First-principles data

DFT (r2SCAN) predicts that Au_Cu in Zr5CuPb3 [P6_3/mcm] (1/4 substitution) has a substitution energy of -0.57 eV.
DFT-PBE predicts that Be substituting for Al (site 2 of 2) in GaAlAs2 [R3m] (1 in 8) has a substitution energy of 1.18 eV.
DFT-PBEsol gives Si_In in MgIn2S4 [I4_1/amd] (1/8 substitution) a substitution energy of 1.11 eV.
r2SCAN+D3(BJ) predicts that Bi_Sb in Mg6GaSb [Pmm2] (1/4 substitution) (remark: doubtful: it includes the strain energy of another functional's geometry) has a substitution energy of 0.30 eV.
DFT-PBE predicts that Si_Bi (site 2 of 2) in Bi2VAsO8 [C2] (1/4 substitution) (remark: doubtful) has a substitution energy of -0.56 eV.
PET-OMat-S (machine-learned potential) predicts that Sb_S in sulvanite Cu3TaS4 (1/16 substitution) has a substitution energy of 2.24 eV.
DFT-PBE predicts that Sn_Ti (site 2 of 2) in ZrTi2H3 [Pm] (1/8 substitution) has a substitution energy of -0.35 eV.
DFT-PBEsol gives substitutional vanadium on the titanium site (site 1 of 2) in ordered Hf0.25Zr0.25Ti0.5N [I-4m2] (1/8 substitution) a substitution energy of 1.69 eV.
DFT (r2SCAN) predicts that Cu_Ge in ordered RuGe0.5Si0.5 [P4/mmm] (1/8 substitution) (remark: doubtful: it includes the strain energy of another functional's geometry) has a substitution energy of 0.20 eV.
PET-MAD-S 1.6 (machine-learned potential) gives In_Cd in greenockite (CdS) (1/18 substitution) a substitution energy of 0.23 eV.
PBE+D3(BJ) gives Sb_Te (next to 3 Ga) in ordered In0.5Ga0.5Se0.5Te0.5 [P3m1] (1/8 substitution) (remark: doubtful) a substitution energy of 1.14 eV.
PET-OMAD-S (machine-learned potential) predicts that W_Ta in TaP [P-6m2] (1/18 substitution) has a substitution energy of 1.02 eV.